DFT results

PBEsol+D3 run on orthorhombic cadmium mercury sulfide Cd₂HgS₃(100) (Cmc2₁), 18.6 Å film finished: ionization potential = 5.8 eV
GGA-PBEsol run on rhombohedral RuIr₃ intermetallic (R3̄m), (112̄0) surface plane, 6.7 Å film finished: density of states within about 0.2 eV of the Fermi level = 1.418 states/eV per atom
r²SCAN run on cubic tantalum molybdenum carbide Ta₃MoC₄ (Pm3̄m) (remark: doubtful) finished: energy of mixing from TaC and MoC in the Fm-3m structure = -5.563 meV/atom
r2SCAN+D3(BJ)-ATM run on tetragonal Nb₇Mo intermetallic (I4/mmm), (100) surface plane, 11.5 Å film finished: density of states within about 0.2 eV of the Fermi level = 1.071 states/eV per atom
r2SCAN+rVV10 run on 4H-SnS₂, Sn-site Au (Au_{Sn}), 1 in 18 finished: lattice constant a = 3.664 Å, lattice constant c = 11.91 Å, mean distance from the doped site to its 6 nearest neighbours = 2.509 Å, change in volume per atom = -0.443 %
GGA-PBEsol run on cubic Ba₃SiO₅ (P4̄3m), Si-site Sb (Sb_{Si}), 1 in 4 finished: net spin moment of the cell = 1 μB, largest spin moment on one atom = 0.140 μB
PET-OMAD-S (machine-learned potential) run on monoclinic calcium platinum germanide CaPtGe (P2₁/c) finished: shear modulus (Hill average) = 30.84 GPa, Young's modulus (Hill average) = 79.98 GPa, Poisson's ratio (Hill average) = 0.296, longitudinal speed of sound in a polycrystal = 3.542 km/s, transverse speed of sound in a polycrystal = 1.905 km/s, elastic Debye temperature = 233.1 K
OFR2 run on monoclinic InAl₃P₃As (Cm), neutral In vacancy (V_{In}), 48-atom cell (remark: doubtful: the moment doesn't fit the electron count, so bands are partly filled on this k-mesh) finished: net spin moment of the cell = 2 μB, largest spin moment on one atom = 0.306 μB
HSE run on tetragonal HfAsP(100) (P4/nmm), 7.2 Å film finished: work function = 4.5 eV
r²SCAN run on tetragonal Nb₈CN₄ (P4/mmm), C-site O (O_{C}), 1 in 4 finished: density of states within about 0.4 eV of the Fermi level = 0.572 states/eV per atom
MACE-MPA-0+D3(BJ) (machine-learned potential) run on monoclinic MgCd₄Se₂Te₃ (Cm) finished: shear modulus (Hill average) = 12.40 GPa, Young's modulus (Hill average) = 33.87 GPa, Poisson's ratio (Hill average) = 0.365, longitudinal speed of sound in a polycrystal = 3.331 km/s, transverse speed of sound in a polycrystal = 1.535 km/s, elastic Debye temperature = 162.2 K
r²SCAN run on monoclinic Fe₃Pt₄Ni₂ intermetallic (C2/m), (100) surface plane, 15.7 Å film finished: work function = 4.5 eV
LDA run on trigonal PtTiAl₃ intermetallic (P3m1) finished: density of states within about 0.4 eV of the Fermi level = 0.635 states/eV per atom
MACE-MPA-0 (machine-learned potential) run on ZrTi3C2Se2 (P3m1), neutral Se interstitial, 32-atom cell, from the pure elements finished: formation energy = 5.0 eV
GGA-PBEsol run on CdZn4O5 (I-4) (remark: doubtful: the gap is so narrow that the bands may be inverted) finished: hole mass (harmonic mean over directions) = 0.185 m_e
LDA run on orthorhombic hafnium germanide HfGe(110) (Cmcm), 10.4 Å film finished: work function = 3.6 eV
r²SCAN run on monoclinic SnGe₂SiO₈ (P2/m), neutral Si vacancy (V_{Si}), 48-atom cell finished: mean outward shift of the defect site's first shell of neighbours = 0.201 Å, largest shift of a host atom = 0.297 Å
HISS run on SrPt2CuGa (I-4m2), (100) surface, 8.3 Å film finished: work function = 3.6 eV
GGA-PBEsol run on rhombohedral lead cadmium tin sulfide Pb₃CdSnS₅ (R3m) (remark: doubtful: the gap is so narrow that the bands may be inverted) finished: electron effective mass = 0.14 m_e
OFR2 run on MgZr3N (Cmcm), neutral N interstitial, 30-atom cell finished: density of states within about 0.4 eV of the Fermi level = 0.614 states/eV per atom
GGA-PBEsol run on monoclinic ZrPt₆Zn₅ intermetallic (C2/m), neutral Zn vacancy (V_{Zn}) (site 1 of 3), 36-atom cell, from the pure elements (remark: doubtful) finished: formation energy = 1.4 eV
GGA-PBEsol run on monoclinic thallium copper hafnium sulfide Tl₂Cu₂HfS₄(010) (C2/m), 5.6 Å film finished: ionization potential = 4.3 eV
HSE run on monoclinic potassium silver gold sulfide K₂AgAuS₂(100) (C2/m), 12.1 Å film finished: calculated smallest direct gap = 2.929 eV
DD-r2SCANH run on rhombohedral Al₃PO₇ (R3m) finished: calculated widest gap near the Fermi level = 9.517 eV, calculated gap between filled and empty levels = 9.517 eV
r²SCAN run on monoclinic titanium molybdenum ruthenium nitride Ti₃Mo₄RuN₈ (Cm), neutral O interstitial defect (Oᵢ), 32-atom cell, from the pure elements finished: formation energy = 2.0 eV
HISS run on tetragonal ZrCo₂Ni₄ intermetallic (I4/mmm), (101) surface plane, 11.0 Å film (remark: doubtful: it includes the strain energy of another functional's geometry) finished: surface energy = 1.2 J/m2
PBEsol+D3 run on tetragonal MgGa₂Al₂ intermetallic (I4/mmm), (100) surface plane, 4.1 Å film finished: work function = 4.2 eV
r²SCAN run on orthorhombic Sc₄AgAl₃ intermetallic (Pmmm), neutral Al-on-Sc antisite (Al_{Sc}) (next to 8 Al), 32-atom cell, from the pure elements finished: formation energy = 0.9 eV
GGA-PBEsol run on rhombohedral Ru₂Ir₂Co intermetallic (R3m), (112̄0) surface plane, 9.3 Å film finished: mean distance to the nearest neighbour = 2.529 Å, distance between the film's outermost nuclei = 7.822 Å, shortest distance between two atoms = 2.386 Å
r2SCAN+rVV10 run on monoclinic calcium nickel tungsten oxide Ca₂NiWO₆ (P2₁/c), O-site N (N_{O}) (site 3 of 3), 1 in 24 (remark: doubtful) finished: calculated widest gap near the Fermi level = 0.659 eV
LDA run on tetragonal silver mercury indium selenide AgHg₂InSe₄ (I4̄2m), neutral In vacancy (V_{In}), 32-atom cell finished: calculated gap between filled and empty levels = 0.000 eV
HSE run on Y6MnSn2 (P-62m), (10-10) surface, 20.9 Å film finished: calculated band gap = 0.0 eV